{"formula": "Si0.5Ge0.5(100)-(2×1), with one H on each dimer atom", "case": "etch step (*Ge)(*Si)(*SiH)Ge(OH) + H2O(g) + H2O(g) → (*Si)(*SiH)Ge(OH)2 + *GeH + H2O(g) (H2O breaking the Ge-Ge back bond, with a second H2O as the proton's relay), at the Ge that starts bonded to O at 1.81, Si at 2.40, Si at 2.47 and Ge at 2.45 Å, whose 2.45 Å bond breaks, 1.22 nm² cell", "xc": "r2SCAN+rVV10", "remark": "one random arrangement of the alloy", "equilibrium length of the product's new Ge-O bond [Å]": 1.80, "equilibrium length of the product's new Ge-H bond [Å]": 1.53}